Computed values

ScTiVN3 (P3m1) was studied in DFT-r2SCAN, where its total magnetic moment per atom equals 0.0 μB/atom.
the Ni-Ir compound NiIr (No. 166) was studied in DFT-r2SCAN (remark: the magnetic order is undecided), where its total magnetic moment per atom equals 0.6 μB/atom.